Calculated properties

r2SCAN on HSE06 geometries predicts that N-site C adjacent to a B-site vacancy in BN (space group F-43m) (charge 0, spin 1, about C3v symmetry, nucleus: B with 4 N at 1.53 to 1.58 Å, 1.53 Å from the atom with the most spin, mean of 3 alike) (remark: in a test radical the isotropic part was over 25% off the all-electron value) has an isotropic ¹¹B hyperfine coupling a of -9.50 MHz and an axial ¹¹B hyperfine coupling b (A∥ = a + 2b) of 1.11 MHz.